| Formula | System | Theory | Remark | Isotropic ¹¹B hyperfine coupling constant [MHz] | A_dip(¹¹B) (A∥ = A_iso + 2A_dip) [MHz] |
|---|---|---|---|---|---|
| c-boron nitride | substitutional manganese impurity at the boron site, charge +1, spin 1/2, about D2d symmetry, nucleus: B with 4 N at 1.55 to 1.57 Å, 4.44 Å from the atom with the most spin, mean of 4 alike | hybrid DFT (HSE06) | in a test radical the isotropic part was over 25% off the all-electron value | 0.35 | 0.28 |